Computed values

Within DFT-r2SCAN, an O atom (of a hydroxyl; neighbours Zn at 2.05 Å (which has 4 O), Zn at 2.15 Å (4 O), In at 2.30 Å (5 O); H at 0.970 Å; 0.97 Å from the defect) at interstitial H (charge -1; as a hydroxyl; nearest metals Zn at 2.6 Å, Zn at 2.7 Å, Ga at 2.7 Å, In at 2.8 Å and Ga at 2.9 Å) in non-crystalline In–Ga–Zn oxide with [In]:[Ga]:[Zn] = 1:3:2 (remark: not checked against measurements; a learned potential made the glass; metals trap two of the electrons, and in HSE06 such forms are almost never as stable as charge +1; without the cell's charged background, about 0.2 eV higher per unit of positive charge; with the core hole its sign may differ) is found to have an initial-state ΔBE(O 1s) vs. the O mean in the defect-free film of 0.16 eV and an initial-state O 1s core-level binding energy shift relative to the same atom in the defect-free structure of 0.38 eV.
An O atom (bonded to 4 In; 3.16 Å from the defect) at interstitial H (charge +1; as a hydroxyl; nearest metals Zn at 2.4 Å, In at 2.5 Å, Zn at 2.5 Å, In at 2.9 Å and Zn at 3.1 Å) in In-Zn-O in the amorphous phase (In:Zn at. ratio 2:1) was studied in DFT-r2SCAN (remark: not checked against measurements; a learned potential made the glass; without the cell's charged background, about 0.2 eV higher per unit of positive charge; with the core hole its sign may differ), where its initial-state ΔBE(O 1s) vs. the O mean in the defect-free film equals -0.69 eV and its initial-state O 1s core-level binding energy shift relative to the same atom in the defect-free structure equals 0.19 eV.
An O atom (bonded to 2 In, 1 Ga and 1 Zn; 2.71 Å from the defect) at an O vacancy holding one H (charge -1; as H on metal; the missing O was bonded to 2 In and 2 Zn; nearest metals Zn at 1.8 Å, Zn at 1.9 Å, In at 2.4 Å, In at 3.1 Å and Zn at 3.5 Å) in non-crystalline In–Ga–Zn oxide with [In]:[Ga]:[Zn] = 2:1:3 was studied in DFT-r2SCAN (remark: not checked against measurements; a learned potential made the glass; the structure isn't a minimum in HSE06; it may ionize in a larger cell; metals trap two of the electrons, and in HSE06 such forms are almost never as stable as charge +1; without the cell's charged background, about 0.2 eV higher per unit of positive charge; with the core hole its sign may differ), where its initial-state ΔBE(O 1s) vs. the O mean in the defect-free film equals 0.27 eV and its initial-state O 1s core-level binding energy shift relative to the same atom in the defect-free structure equals 0.28 eV.
Within DFT-r2SCAN, an O atom (neighbours In at 2.11 Å (which has 6 O), In at 2.21 Å (5 O), In at 2.29 Å (5 O), In at 2.38 Å (4 O); 2.97 Å from the defect) at an O vacancy holding one H (charge -1; as H on metal; the missing O was bonded to 4 In; nearest metals In at 1.9 Å, In at 2.2 Å, In at 2.4 Å, In at 2.4 Å and In at 3.4 Å) in In2O3 (amorphous) (remark: not checked against measurements; a learned potential made the glass; it may ionize in a larger cell; metals trap two of the electrons, and in HSE06 such forms are almost never as stable as charge +1; includes a lasting rearrangement of the glass; without the cell's charged background, about 0.2 eV higher per unit of positive charge; with the core hole its sign may differ) is found to have an initial-state ΔBE(O 1s) vs. the O mean in the defect-free film of -0.08 eV and an initial-state O 1s core-level binding energy shift relative to the same atom in the defect-free structure of -0.22 eV.
Within DFT-r2SCAN, an O atom (bonded to 1 In and 2 Ga; 2.54 Å from the defect) at an O vacancy (charge 0; the missing O was bonded to 3 Ga; nearest metals Ga at 1.9 Å, Ga at 2.2 Å, Ga at 2.4 Å, Ga at 2.6 Å and Ga at 3.9 Å) in In-Ga-O in the amorphous phase (In:Ga at. ratio 1:5) (remark: not checked against measurements; a learned potential made the glass; with the core hole its sign may differ) is found to have an initial-state ΔBE(O 1s) vs. the O mean in the defect-free film of -0.15 eV and an initial-state O 1s core-level binding energy shift relative to the same atom in the defect-free structure of 0.32 eV.
Within DFT-r2SCAN, an O atom (bonded to 4 In; 3.86 Å from the defect) at an O vacancy (charge 0; the missing O was bonded to 4 In; nearest metals In at 1.7 Å, In at 2.3 Å, In at 2.6 Å, In at 2.7 Å and Ga at 2.9 Å) in In-Ga-O in the amorphous phase (In:Ga at. ratio 3:1) (remark: not checked against measurements; a learned potential made the glass; it may ionize in a larger cell; with the core hole its sign may differ) is found to have an initial-state ΔBE(O 1s) vs. the O mean in the defect-free film of 0.17 eV and an initial-state O 1s core-level binding energy shift relative to the same atom in the defect-free structure of -0.09 eV.
Within DFT-r2SCAN, an O atom (bonded to 2 In and 1 Zn; 3.83 Å from the defect) at an O vacancy holding one H (charge +1; as H on metal; the missing O was bonded to 1 In, 1 Ga and 1 Zn; nearest metals Ga at 1.7 Å, Zn at 1.8 Å, In at 2.3 Å, Zn at 3.4 Å and In at 3.5 Å) in non-crystalline In–Ga–Zn oxide with [In]:[Ga]:[Zn] = 5:1:3 (remark: not checked against measurements; a learned potential made the glass; without the cell's charged background, about 0.2 eV higher per unit of positive charge; with the core hole its sign may differ) is found to have an initial-state ΔBE(O 1s) vs. the O mean in the defect-free film of -0.09 eV and an initial-state O 1s core-level binding energy shift relative to the same atom in the defect-free structure of -0.01 eV.
Within DFT-r2SCAN, an O atom (bonded to 1 In and 3 Ga; 3.92 Å from the defect) at an O vacancy (charge +2; the missing O was bonded to 1 In and 2 Ga; nearest metals Ga at 1.7 Å, Ga at 2.0 Å, In at 2.5 Å, Ga at 3.0 Å and Ga at 3.0 Å) in In-Ga-O in the amorphous phase (In:Ga at. ratio 1:2) (remark: not checked against measurements; a learned potential made the glass; without the cell's charged background, about 0.2 eV higher per unit of positive charge; with the core hole its sign may differ) is found to have an initial-state ΔBE(O 1s) vs. the O mean in the defect-free film of 0.39 eV and an initial-state O 1s core-level binding energy shift relative to the same atom in the defect-free structure of 0.10 eV.
Within DFT-r2SCAN, an O atom (bonded to 2 Ga and 1 Zn; 3.45 Å from the defect) at interstitial H (charge -1; as a hydroxyl; nearest metals Zn at 2.4 Å, Zn at 2.5 Å, Ga at 2.6 Å, Ga at 2.7 Å and Zn at 2.7 Å) in amorphous Ga-Zn oxide (Ga:Zn = 1:1) (remark: not checked against measurements; a learned potential made the glass; metals trap two of the electrons; includes a lasting rearrangement of the glass; without the cell's charged background, about 0.2 eV higher per unit of positive charge; with the core hole its sign may differ) is found to have an initial-state ΔBE(O 1s) vs. the O mean in the defect-free film of -0.38 eV and an initial-state O 1s core-level binding energy shift relative to the same atom in the defect-free structure of 0.15 eV.
An O atom (bonded to 2 Ga and 1 Zn; 3.71 Å from the defect) at an O vacancy with one H 2.1 Å away (charge -1; as H on metal; the missing O was bonded to 1 Ga and 3 Zn; the metals nearest to the vacant site are Ga at 1.7 Å, Zn at 1.8 Å, Zn at 2.0 Å, Zn at 2.6 Å and Zn at 2.7 Å) in InGaZnO4 quenched into the amorphous state at 270 K ps⁻¹ was studied in DFT-r2SCAN (remark: not checked against measurements; a learned potential made the glass; it may ionize in a larger cell; metals trap two of the electrons, and in HSE06 such forms are almost never as stable as charge +1; includes a lasting rearrangement of the glass; without the cell's charged background, about 0.2 eV higher per unit of positive charge; with the core hole its sign may differ), where its initial-state ΔBE(O 1s) vs. the O mean in the defect-free film equals -0.13 eV and its initial-state O 1s core-level binding energy shift relative to the same atom in the defect-free structure equals -0.15 eV.
Within DFT-r2SCAN, an O atom (bonded to 3 Ga; 3.31 Å from the defect) at an O vacancy (charge +2; the missing O was bonded to 2 Ga and 1 Zn; nearest metals Ga at 2.1 Å, Zn at 2.1 Å, Ga at 2.5 Å, Zn at 2.8 Å and Ga at 3.1 Å) in Ga-Zn-O in the amorphous phase (Ga:Zn at. ratio 2:1) (remark: not checked against measurements; a learned potential made the glass; includes a lasting rearrangement of the glass; without the cell's charged background, about 0.2 eV higher per unit of positive charge; with the core hole its sign may differ) is found to have an initial-state ΔBE(O 1s) vs. the O mean in the defect-free film of 0.08 eV and an initial-state O 1s core-level binding energy shift relative to the same atom in the defect-free structure of -0.02 eV.
An O atom (bonded to 3 In and 1 Ga; 3.16 Å from the defect) at interstitial H (charge +1; as a hydroxyl; nearest metals Zn at 2.3 Å, In at 2.4 Å, Ga at 2.6 Å, In at 2.6 Å and Ga at 2.8 Å) in non-crystalline In–Ga–Zn oxide with [In]:[Ga]:[Zn] = 1:2:1 was studied in DFT-r2SCAN (remark: not checked against measurements; a learned potential made the glass; without the cell's charged background, about 0.2 eV higher per unit of positive charge; with the core hole its sign may differ), where its initial-state ΔBE(O 1s) vs. the O mean in the defect-free film equals 0.03 eV and its initial-state O 1s core-level binding energy shift relative to the same atom in the defect-free structure equals 0.30 eV.
Within DFT-r2SCAN, an O atom (bonded to 2 In and 1 Ga; 2.86 Å from the defect) at an O vacancy (charge 0; the missing O was bonded to 2 In and 2 Ga; nearest metals Ga at 1.3 Å, In at 1.9 Å, In at 2.2 Å, Ga at 2.6 Å and Ga at 3.6 Å) in In-Ga-O in the amorphous phase (In:Ga at. ratio 1:1) (remark: not checked against measurements; a learned potential made the glass; with the core hole its sign may differ) is found to have an initial-state ΔBE(O 1s) vs. the O mean in the defect-free film of -0.31 eV and an initial-state O 1s core-level binding energy shift relative to the same atom in the defect-free structure of -0.01 eV.
Within DFT-r2SCAN, an O atom (bonded to 2 Ga and 1 Zn; 3.92 Å from the defect) at interstitial H (charge -1; as H on metal; nearest metals Ga at 1.7 Å, Ga at 1.9 Å, Ga at 2.7 Å, Ga at 3.3 Å and Ga at 3.4 Å) in Ga-Zn-O in the amorphous phase (Ga:Zn at. ratio 5:1) (remark: not checked against measurements; a learned potential made the glass; usually not the lowest form at this charge; without the cell's charged background, about 0.2 eV higher per unit of positive charge; with the core hole its sign may differ) is found to have an initial-state ΔBE(O 1s) vs. the O mean in the defect-free film of -0.08 eV and an initial-state O 1s core-level binding energy shift relative to the same atom in the defect-free structure of -0.26 eV.
An O atom (bonded to 4 Zn; to 5 Zn without the defect; 2.90 Å from the defect) at an O vacancy with one H 2.4 Å away (charge -1; as H on metal; the missing O was bonded to 1 Ga and 3 Zn; the metals nearest to the vacant site are Zn at 1.6 Å, Ga at 1.8 Å, Zn at 2.0 Å, Zn at 2.5 Å and Zn at 3.5 Å) in Ga-Zn-O in the amorphous phase (Ga:Zn at. ratio 1:2) was studied in DFT-r2SCAN (remark: not checked against measurements; a learned potential made the glass; metals trap two of the electrons, and in HSE06 such forms are almost never as stable as charge +1; without the cell's charged background, about 0.2 eV higher per unit of positive charge; with the core hole its sign may differ), where its initial-state ΔBE(O 1s) vs. the O mean in the defect-free film equals 0.18 eV and its initial-state O 1s core-level binding energy shift relative to the same atom in the defect-free structure equals -0.07 eV.
An O atom (bonded to 3 In and 1 Zn; 3.40 Å from the defect) at interstitial H (charge +1; as a hydroxyl; nearest metals Ga at 2.4 Å, Ga at 2.5 Å, Ga at 2.6 Å, In at 2.8 Å and Zn at 2.8 Å) in non-crystalline In–Ga–Zn oxide with [In]:[Ga]:[Zn] = 2:3:1 was studied in DFT-r2SCAN (remark: not checked against measurements; a learned potential made the glass; without the cell's charged background, about 0.2 eV higher per unit of positive charge; with the core hole its sign may differ), where its initial-state ΔBE(O 1s) vs. the O mean in the defect-free film equals 0.62 eV and its initial-state O 1s core-level binding energy shift relative to the same atom in the defect-free structure equals 0.12 eV.
Within DFT-r2SCAN, an O atom (bonded to 3 In and 1 Ga; 3.23 Å from the defect) at an O vacancy holding two H (charge 0; as two H on metals; the missing O was bonded to 2 In and 1 Ga; nearest metals Ga at 1.9 Å, In at 2.0 Å, In at 2.1 Å, In at 3.4 Å and In at 3.8 Å) in In-Ga-O in the amorphous phase (In:Ga at. ratio 2:1) (remark: not checked against measurements; a learned potential made the glass; the structure isn't a minimum in HSE06; includes a lasting rearrangement of the glass; with the core hole its sign may differ) is found to have an initial-state ΔBE(O 1s) vs. the O mean in the defect-free film of 0.21 eV and an initial-state O 1s core-level binding energy shift relative to the same atom in the defect-free structure of 0.04 eV.
An O atom (bonded to 3 In and 1 Zn; 3.14 Å from the defect) at an O vacancy (charge 0; the missing O was bonded to 3 In; nearest metals In at 1.7 Å, In at 1.8 Å, In at 2.1 Å, In at 3.5 Å and In at 3.8 Å) in In-Zn-O in the amorphous phase (In:Zn at. ratio 5:1) was studied in DFT-r2SCAN (remark: not checked against measurements; a learned potential made the glass; it may ionize in a larger cell; with the core hole its sign may differ), where its initial-state ΔBE(O 1s) vs. the O mean in the defect-free film equals 0.17 eV and its initial-state O 1s core-level binding energy shift relative to the same atom in the defect-free structure equals 0.16 eV.
Within DFT-r2SCAN, an O atom (bonded to 4 Zn; 2.87 Å from the defect) at an O vacancy holding two H (charge 0; as two H on metals; the missing O was bonded to 1 In, 1 Ga and 2 Zn; nearest metals In at 2.1 Å, Zn at 2.1 Å, Zn at 2.1 Å, Ga at 2.5 Å and Zn at 3.4 Å) in non-crystalline In–Ga–Zn oxide with [In]:[Ga]:[Zn] = 1:1:2 (remark: not checked against measurements; a learned potential made the glass; with the core hole its sign may differ) is found to have an initial-state ΔBE(O 1s) vs. the O mean in the defect-free film of -0.15 eV and an initial-state O 1s core-level binding energy shift relative to the same atom in the defect-free structure of 0.23 eV.
Within DFT-r2SCAN, an O atom (bonded to 4 In; 3.76 Å from the defect) at interstitial H (charge +1; as a hydroxyl; nearest metals Ga at 2.4 Å, In at 2.6 Å, Ga at 2.6 Å, In at 2.9 Å and In at 2.9 Å) in non-crystalline In–Ga–Zn oxide with [In]:[Ga]:[Zn] = 3:1:1 (remark: not checked against measurements; a learned potential made the glass; without the cell's charged background, about 0.2 eV higher per unit of positive charge; with the core hole its sign may differ) is found to have an initial-state ΔBE(O 1s) vs. the O mean in the defect-free film of 0.19 eV and an initial-state O 1s core-level binding energy shift relative to the same atom in the defect-free structure of 0.07 eV.
Within DFT-r2SCAN, an O atom (bonded to 1 Ga and 3 Zn; 2.81 Å from the defect) at an O vacancy holding one H (charge +1; as H on metal; the missing O was bonded to 1 In, 1 Ga and 1 Zn; nearest metals Ga at 1.9 Å, Zn at 2.2 Å, Zn at 2.7 Å, In at 3.0 Å and Ga at 3.7 Å) in non-crystalline In–Ga–Zn oxide with [In]:[Ga]:[Zn] = 2:1:2 (remark: not checked against measurements; a learned potential made the glass; without the cell's charged background, about 0.2 eV higher per unit of positive charge; with the core hole its sign may differ) is found to have an initial-state ΔBE(O 1s) vs. the O mean in the defect-free film of 0.52 eV and an initial-state O 1s core-level binding energy shift relative to the same atom in the defect-free structure of 0.04 eV.
Within DFT-r2SCAN, an O atom (bonded to 2 In and 2 Zn; 2.09 Å from the defect) at interstitial H (charge -1; as a hydroxyl; nearest metals Ga at 2.2 Å, Zn at 2.3 Å, In at 2.4 Å, In at 3.0 Å and In at 3.0 Å) in non-crystalline In–Ga–Zn oxide with [In]:[Ga]:[Zn] = 2:1:1 (remark: not checked against measurements; a learned potential made the glass; it may ionize in a larger cell; metals trap two of the electrons, and in HSE06 such forms are almost never as stable as charge +1; without the cell's charged background, about 0.2 eV higher per unit of positive charge; with the core hole its sign may differ) is found to have an initial-state ΔBE(O 1s) vs. the O mean in the defect-free film of -0.62 eV and an initial-state O 1s core-level binding energy shift relative to the same atom in the defect-free structure of -0.17 eV.
An O atom (bonded to 1 Ga and 2 Zn; 2.37 Å from the defect) at interstitial H (charge +1; as a hydroxyl; nearest metals Zn at 2.3 Å, Ga at 2.4 Å, Zn at 2.5 Å, Ga at 2.6 Å and Zn at 3.1 Å) in amorphous In-Ga-Zn oxide (In:Ga:Zn = 1:1:4) was studied in DFT-r2SCAN (remark: not checked against measurements; a learned potential made the glass; includes a lasting rearrangement of the glass; without the cell's charged background, about 0.2 eV higher per unit of positive charge; with the core hole its sign may differ), where its initial-state ΔBE(O 1s) vs. the O mean in the defect-free film equals 0.07 eV and its initial-state O 1s core-level binding energy shift relative to the same atom in the defect-free structure equals -0.05 eV.
An O atom (bonded to 2 In and 2 Zn; 3.54 Å from the defect) at interstitial H (charge -1; as H on metal; nearest metals Zn at 1.6 Å, Zn at 1.8 Å, Zn at 2.2 Å, Zn at 3.3 Å and Zn at 3.3 Å) in In-Zn-O in the amorphous phase (In:Zn at. ratio 1:5) was studied in DFT-r2SCAN (remark: not checked against measurements; a learned potential made the glass; usually not the lowest form at this charge; includes a lasting rearrangement of the glass; without the cell's charged background, about 0.2 eV higher per unit of positive charge; with the core hole its sign may differ), where its initial-state ΔBE(O 1s) vs. the O mean in the defect-free film equals -0.62 eV and its initial-state O 1s core-level binding energy shift relative to the same atom in the defect-free structure equals 0.11 eV.